{"compound": "bare Al(111)", "system": "reaction AlMe2(OiPr) → AlMe(OiPr)* + Me* (dissociative adsorption), 1.10 nm² cell", "method": "r²SCAN+rVV10", "remark": "this method missed its lab check on barriers", "activation energy from the adsorbed state [eV]": 0.65, "relative energy of the transition state (zero = separated reactants) [eV]": -0.96, "energy barrier of the reverse step [eV]": 0.11}
{"compound": "an O vacancy with added S near the interface of amorphous Al2O3 on amorphous InGaZn4O7", "system": "0.1 Å into the amorphous Al2O3 from interface 1", "method": "HISS", "remark": "one site in one model; a metastable level in HSE06; the defect moves or rebonds away from this site; its depth differs with its charge; the same calculation in HSE06 missed its lab check", "thermodynamic transition level ε(+6/+4) relative to the valence band maximum of amorphous InGaZn4O7 [eV]": 1.52}
{"compound": "rutile (titanium dioxide)", "system": "gold incorporated on the titanium sublattice, net magnetization 0 μB (q = -1), 1 μB (q = -2)", "method": "hybrid DFT (HSE06)", "remark": "depends on the cell's size; a lower state was found", "(-2/-1) defect level above the top of the valence band [eV]": 2.31, "(-2/-1) defect level below the bottom of the conduction band [eV]": 1.11}
{"compound": "α-cristobalite SiO2(101) surface with 4.9 single silanol groups per nm²", "system": "band of the torsion of CH3 bonded to N (mixed with the skeletal bend at N bonded to two C and Si; one mode per cell) at the reacting site after the step Hf-O-H* + SiH(NMe2)3 → Hf-O-SiH(NMe2)2* + HNMe2 (earlier: HfCl4 binds at O-H and loses Cl as HCl, then H2O replaces the grafted group's Cl with OH, releasing HCl (three times)), A_cell = 1.6 nm²", "method": "r²SCAN+rVV10", "remark": "not checked against measurements; the product may have lower forms", "IR intensity per cell from the dynamic dipole normal to the surface [km/mol]": 1.2}
{"compound": "aluminum nitride", "system": "defect pair of boron incorporated on the aluminum sublattice and yttrium incorporated on the aluminum sublattice, charge -1, spin 1/2, about Cs symmetry, nucleus: Al with 4 N at 1.85 to 1.90 Å, 4.6 Å from the atom with the most spin", "method": "PBEsol on HSE06 geometries", "remark": "rough, as it's sensitive to the k-mesh; the isotropic part lacks core polarization", "isotropic ²⁷Al HFCC [MHz]": 15.9, "axial part b of the aluminum-27 hyperfine interaction (A∥ = A_iso + 2b) [MHz]": 0.82}
{"compound": "pyridine adsorbed on GaN(0001), with three F for every four top Ga atoms", "system": "coverage 0.95 × 10¹⁴ cm⁻², molecular state", "method": "HSE06-D3//r²SCAN+rVV10", "remark": "not checked against measurements; the slab has an unscreened polarization field; a bond of the surface opens", "adsorbate binding energy E_b (more negative = stronger binding) [eV]": -2.19}
{"compound": "V_O defect in amorphous In-Ga-Zn oxide, In/Ga/Zn = 10/1/1", "system": "simulation cell of 177 atoms, sample ID 1", "method": "DD-PBE0 + transition-state theory with r²SCAN prefactors", "remark": "a learned potential made the glass; not checked against measurements; a lower path may be missing", "activation energy for defect diffusion (charge +2, 100–400 °C) [eV]": 1.79, "Arrhenius pre-exponential of the diffusivity as log10(D_0 in cm²/s), q = +2, T = 100–400 °C": -0.1}
{"compound": "otherwise H-terminated Ge(110)", "system": "reaction F* + H* → HF(g) (recombinative desorption) at two bonded surface atoms (Ge-F and Sn-H), lateral cell area of 1.36 nm²", "method": "HSE06-D3(BJ)//r²SCAN+rVV10 with a CCSD(T) cluster correction", "remark": "not checked against measurements", "reaction energy to the separated products [eV]": 1.24, "ΔE_r to the adsorbed product state, prior to desorption [eV]": 0.97, "ΔE_des of the gaseous product [eV]": 0.27}
{"compound": "a bilayer of GaSe-type Ga2SSe (S-Ga-Ga-Se from the bottom) on SnS2 sliding from AbC AccA to AbC BaaB stacking", "system": "sites lettered from the bottom, anions in capitals, strained to a common lattice", "method": "optB86b-vdW", "remark": "not checked against measurements", "lattice parameter [Å]": 3.677, "Δ(V_vac,top − V_vac,bottom) [mV]": -52.3, "2D switchable OOP polarization (half the absolute change in dipole moment per area) [pC/m]": 0.232}
{"compound": "fluorinated α-Al2O3(0001), with 10.2 F per nm²", "system": "ligand transfer F* + Zn(CH3)2 → CH3* + ZnF(CH3), which hands CH3 to a top Al atom (originally bonded to 2 O and 2 F), 1.37 nm² cell", "method": "transition-state theory on rev-vdW-DF2//r²SCAN+rVV10", "remark": "r2SCAN+rVV10 missed its lab check on barriers; the products lie above the transition state; the starting site has a lower form", "log10 r (r in s⁻¹ per free site) from the gas phase at 1 Torr, 150 °C": 3.9, "log10 r (r in s⁻¹ per free site) from the gas phase at 1 Torr, 250 °C": 3.3, "log10 r (r in s⁻¹ per free site) from the gas phase at 1 Torr, 350 °C": 3.0, "common logarithm of the elementary-step rate constant in s⁻¹ at 150 °C, referenced to the adsorbed state": 10.6, "common logarithm of the elementary-step rate constant in s⁻¹ at 250 °C, referenced to the adsorbed state": 10.9, "common logarithm of the elementary-step rate constant in s⁻¹ at 350 °C, referenced to the adsorbed state": 11.0}
{"compound": "2H-WS2 (P63/mmc) substitutionally doped with fluorine to 3.7×10²⁰ cm⁻³ (1% of the sulfur sites)", "system": "3D bulk layered phase, charge-neutral ordered dopants, undoped r2SCAN+rVV10 cell, dopant site with only a mirror plane (m), no spin-orbit", "method": "r²SCAN on r²SCAN+rVV10 geometries", "remark": "not checked against measurements; another form is close in energy, and other methods may prefer it", "ΔE_V on doping (host-core aligned) [eV]": -0.005, "spectral weight retained by the valence band edge [%]": 99, "proportion of the VBM wavefunction residing on F [%]": 0.1, "difference in valence band edge energy between spin channels (minority minus majority) [eV]": 0.008}
{"compound": "amorphous indium zinc oxide with an atomic In:Zn ratio of 5:1", "system": "In atom (bonded to 5 O at 2.08 to 2.22 Å), melt-quench model no. 7, without defects", "method": "HSE06 on r²SCAN geometries", "remark": "such values missed their lab check, which had only other elements; a learned potential made the glass", "¹¹⁵In NQCC (C_Q) [MHz]": -206}
{"compound": "3C-silicon carbide", "system": "silicon on the carbon site, net magnetization 1 μB (q = +1), 0 μB (q = 0)", "method": "DFT (r2SCAN)", "remark": "such barriers missed their lab check, and real ones can be far lower", "classical electron-capture energy barrier from the crossing of the configuration-coordinate curves, initial charge +1 [eV]": 1.23}
{"compound": "amorphous phase of InGaZnO4", "system": "one Kr atom, lowest-energy interstitial site of one cell, centre 2.09 Å from the nearest pristine host atom, shortest contact with the host Kr···O 2.74 Å", "method": "r²SCAN+rVV10", "remark": "not checked against measurements; a learned potential made the glass; bonds of the glass change", "incorporation energy E_inc (free-gas reference, negative means bound) [eV]": 2.18, "zero-point correction to the dissolution energy [eV]": 0.03}
{"compound": "pristine monoclinic HfO2(-111)", "system": "surface Hf atom (bonded to 6 O, and to O of the adsorbate; 1.3 Å below the adsorbate-free surface's top heavy atom; one of 2 alike) beside intact adsorbed Si(OEt)4, adsorbed at an areal density of 0.76/nm²", "method": "r²SCAN+rVV10", "smallest bonded Hf–O distance [Å]": 2.03, "distance from Hf to its farthest bonded O neighbor [Å]": 2.26, "interatomic distance of the Hf-O bond (substrate to adsorbate) [Å]": 2.24}
{"compound": "h-boron nitride", "space_group": "P6_3/mmc, #194", "system": "defect pair of beryllium incorporated on the boron sublattice and nitrogen on the boron site, at the measured lattice, charge 0, spin 1/2, about Cs symmetry, nucleus: N with 1 N at 1.34 Å, 1 B at 1.45 Å and 1 Be at 1.59 Å, 1.34 Å from the atom with the most spin", "method": "r²SCAN on HSE06 geometries", "remark": "in a test radical the isotropic part was over 25% off the all-electron value", "a_iso(¹⁴N) [MHz]": 6.45, "dipolar hyperfine coupling T of ¹⁴N (A∥ = A_iso + 2T) [MHz]": 9.66}
{"compound": "carbon", "space_group": "Fd-3m, #227", "system": "substitutional bismuth impurity, charge-neutral paramagnetic centers with 1 unpaired electron, N_def = 1×10^20 cm^-3", "method": "HSE06 (partly with r²SCAN force constants) + T-matrix and Boltzmann transport", "remark": "the same calculation in r2SCAN missed its lab check; leaves out scattering by the defect's spin or reorientation; from a small supercell, whose images affect the defect strongly", "κ_lat at 300 K with boundary scattering (L = 20 nm) [W m⁻¹ K⁻¹]": 61.5, "κ_lat at 300 K with boundary scattering (L = 100 nm) [W m⁻¹ K⁻¹]": 159, "κ_lat at 300 K with boundary scattering (L = 1000 nm) [W m⁻¹ K⁻¹]": 277}
{"compound": "tungsten", "system": "gallium–vacancy pair, in the lowest-energy configuration along its migration path", "method": "DFT (PBEsol)", "remark": "this method missed its lab check", "minimum principal component of the elastic dipole tensor (positive = expansive) [eV]": -15.8, "intermediate principal elastic dipole component (sign convention: positive = expansive) [eV]": -11.9, "largest principal value of the elastic dipole tensor (positive for lattice expansion) [eV]": -11.9}
{"compound": "amorphous indium zinc oxide with an atomic In:Zn ratio of 2:1", "system": "In atom (with a share of the trapped electrons; neighbours O at 2.20, 2.23, 2.25 and 2.28 Å; nearest metal Zn at 2.56 Å; 2.7 Å from the defect) at interstitial H (charge -1; as a hydroxyl; nearest metals Zn at 2.5 Å, Zn at 2.7 Å, In at 2.7 Å, In at 3.0 Å and In at 3.0 Å)", "method": "HSE06 on r²SCAN geometries", "remark": "such values missed their lab check, which had only other elements; a learned potential made the glass; the structure isn't a minimum in HSE06; it may ionize in a larger cell; metals trap two of the electrons, and in HSE06 such forms are almost never as stable as charge +1; includes a lasting rearrangement of the glass", "¹¹⁵In NQCC (C_Q) [MHz]": -338, "asymmetry parameter η of the electric field gradient tensor": 0.30}
{"compound": "the reaction CHCHCHCHCHCH* → CHCHCHCCHCH* + H* on Rh(100)", "method": "RPBE//rev-vdW-DF2", "remark": "not checked against measurements", "reaction energy relative to isolated adsorbed species, without coadsorbate interactions [eV]": 0.03}
{"compound": "In-Ga-Zn oxide (amorphous, 1:3:2 metal atomic ratio)", "system": "H on metal at an O vacancy holding two H (charge 0)", "method": "DFT (r2SCAN)", "remark": "such values missed their lab check, which had only other elements; a learned potential made the glass; some sites aren't minima in HSE06; some sites include a lasting rearrangement of the glass", "absolute ²H quadrupole coupling constant C_Q, averaged over 16 sites [MHz]": 0.072, "smallest ²H NMR quadrupolar coupling magnitude C_Q in a set of 16 sites [MHz]": 0.038, "²H C_Q magnitude (max. of 16 sites) [MHz]": 0.098, "²H NQCC (C_Q) magnitude scatter (1σ, N = 16 sites) [MHz]": 0.018}
{"compound": "adsorbed BCl3 on clean ZrN(100)", "system": "coverage 0.73 × 10¹⁴ cm⁻², molecular state", "method": "r²SCAN+rVV10 in VASP", "remark": "this method missed its lab check", "adsorbate binding energy E_b (more negative = stronger binding) [eV]": -3.05}
{"compound": "In2O3 (amorphous)", "system": "In atom (bonded to 4 O; to 5 O without the defect; 2.31 Å from the defect) at an O vacancy with one H 2.6 Å away (charge -1; as H on metal; the missing O was bonded to 4 In; the metals nearest to the vacant site are In at 1.8 Å, In at 2.1 Å, In at 2.3 Å, In at 3.0 Å and In at 3.9 Å)", "method": "DFT (r2SCAN)", "remark": "such values missed their lab check, which had only other elements; a learned potential made the glass; it may ionize in a larger cell; metals trap two of the electrons, and in HSE06 such forms are almost never as stable as charge +1", "¹¹⁵In NQCC (C_Q) [MHz]": -149, "asymmetry parameter η of the electric field gradient tensor": 0.43}
{"compound": "interstitial Ru in amorphous WO3", "system": "charge state q = +3, arithmetic mean over cells", "method": "DFT (r2SCAN)", "remark": "a learned potential made the glass", "Bader net charge q_B of Ru at the top of the migration barrier [e]": 1.50, "total magnetization at the diffusion saddle point [μB]": 3, "shortest interatomic distance to Ru at the migration transition state [Å]": 1.73, "transition-state strain energy of the glass matrix for migration [eV]": 5.54}
{"compound": "Ta4N5", "space_group": "I4/m, #87", "system": "platinum incorporated on the tantalum sublattice, chemical potentials bounded by the elemental phases or spontaneous vacancy formation, competing compounds not considered", "method": "DFT (r2SCAN)", "remark": "not checked against measurements", "Pt impurity formation energy in the Ta-rich limit, referenced to bulk Pt [eV]": 5.17, "Pt impurity formation energy in the N-rich limit, referenced to bulk Pt [eV]": 3.22}
{"compound": "nickel disilicide", "space_group": "Fm-3m, #225", "system": "dissolved Y, chemical potentials bounded by the elemental phases or spontaneous vacancy formation, competing compounds not considered", "method": "optB86b-vdW on r²SCAN geometries", "remark": "the same calculation in r2SCAN missed its lab check; this route is in doubt", "equilibrium E_a for Ni-vacancy-assisted diffusion from the ground-state site, Ni-rich [eV]": 6.71, "equilibrium activation energy Q for diffusion via Ni vacancies in the Si-rich limit, measured from its lowest-energy site [eV]": 4.25}
{"compound": "HfZrO4", "space_group": "Pc", "system": "W on Hf's site next to a vacancy of O, polar orthorhombic phase, Hf and Zr in alternate (001) planes, charge +2, on the O site with 2 Hf at 2.13 to 2.25 Å and 2 Zr at 2.13 to 2.26 Å", "method": "DFT (r2SCAN)", "remark": "such values missed their lab check; the ground state's spin is unsure", "O 1s binding energy shift relative to defect-free bulk in the initial-state approximation (single atom 3.0 Å from the defect centre) [eV]": 0.33, "ΔE_B(O 1s) relative to the perfect crystal (initial state, mean of 2 atoms 3.1 Å from the defect centre) [eV]": 0.28, "O 1s binding energy shift relative to defect-free bulk in the initial-state approximation (single atom 3.2 Å from the defect centre) [eV]": 0.46, "O 1s binding energy shift relative to defect-free bulk in the initial-state approximation (single atom 3.4 Å from the defect centre) [eV]": 0.48, "O 1s binding energy shift relative to defect-free bulk in the initial-state approximation (single atom 4.3 Å from the defect centre) [eV]": 0.21}
{"compound": "aqueous species Hf(C2H3O2)(OH)2(H2O)4⁺", "system": "distorted dodecahedral, singlet, ligand bound by 2 carboxyl O; ligand, in any protonation state: acetate", "method": "B3LYP-D4/C-PCM with no outer waters", "O–H bond length for the most positively charged H [Å]": 0.971, "zero-point vibrational energy (ZPVE) [kJ mol⁻¹]": 460.0, "number of atoms coordinated to Hf": 8}
{"compound": "Zr in place of one Si atom in the top plane of the Co/Si-terminated CoSi(100) surface", "method": "r²SCAN+rVV10 on rescaled rev-vdW-DF2 geometries", "remark": "the same calculation in rev-vdW-DF2 missed its lab check on pure metals; the slab may have a lower magnetic state", "ΔE_seg (this site minus the equivalent site at 4.4 Å depth) [eV]": -1.64}
{"compound": "an N dangling bond (backed by three Ga) with added H near the interface of Al2SiO5 on GaN(0001)", "system": "1.2 Å into the GaN from interface 2, the N face, (000-1), of GaN against Al2SiO5", "method": "hybrid DFT (HSE06)", "remark": "one site in one model; a metastable level; a lower structure may be missing; involves a charge at which the stack's own anions bond to each other; the carrier is trapped on other atoms nearby; this method missed its lab check", "+2/+1 CTL relative to the GaN VBM [eV]": 0.18}
{"compound": "Re_6 cluster on monolayer MoTe2", "system": "lowest-energy isomer identified, without surface reaction", "method": "HSE06+D3(BJ)//r²SCAN+rVV10", "remark": "the same calculation in r2SCAN+rVV10 missed its lab check; rests on an intact structure that is metastable against reacting with the surface; the program warned about an electronic state", "cohesive energy per atom of the adsorbed cluster, including its bonding to the surface, vs. free atoms (positive = bound) [eV]": 4.45, "dissociation energy into adsorbed 4-atom and 2-atom clusters [eV]": 6.45}
{"compound": "In-Ga-Zn oxide (amorphous, 3:1:1 metal atomic ratio)", "system": "O atom (bonded to 2 In and 1 Ga; to 3 In and 1 Ga without the defect; 3.71 Å from the defect) at interstitial H (charge -1; as a hydroxyl; nearest metals Ga at 2.4 Å, Zn at 2.5 Å, In at 2.6 Å, In at 2.8 Å and In at 2.9 Å)", "method": "HSE06 on r²SCAN geometries", "remark": "such values missed their lab check; a learned potential made the glass; it may ionize in a larger cell; metals trap two of the electrons, and in HSE06 such forms are almost never as stable as charge +1; includes a lasting rearrangement of the glass", "NQCC C_Q for ¹⁷O [MHz]": 3.06}